Calculated properties

When (cyclopentadienyl)indium adsorbed on a full inhibitor layer of (dimethylamino)trimethylsilane (bound by SiMe3(NMe2) + H* → SiC3H9* + C2H7N; 2.5 per nm²) on amorphous HfO2 surface with an OH density of 6.7 nm⁻² (1.19 nm² cell, gas at 10 Pa) is calculated with transition-state theory on optB88-vdW//r2SCAN+rVV10 (remark: not checked against measurements; one patch of a glass that a learned potential made; with estimated vibrations), the log10 of the equilibrium site occupancy (fraction of sites) by the intact molecule at 250 °C, neglecting reactions is -5.2. We ran optB88-vdW//r2SCAN+rVV10 on the reaction Hf(MeCp)2Me2 → C14H19Hf* + H* (by C-H scission; Hf(MeCp)2Me2 = dimethylbis(methylcyclopentadienyl)hafnium) at a full inhibitor layer of bis(dimethylamino)dimethylsilane (bound by SiMe2(NMe2)2 → SiC4H12N* + C2H6N*; 1.3 per nm²), less one molecule per cell, on pristine W(110) (1.48 nm² cell) (remark: not checked against measurements; a higher saddle may lie on the way) and found that its E_TS − E(separated reactants) is -1.08 eV, its E_TS − E_IS, with the adsorbed state as initial state (IS) is 0.27 eV and its increase in TS energy caused by the inhibitor, relative to the uninhibited surface, each at its best site is 0.58 eV.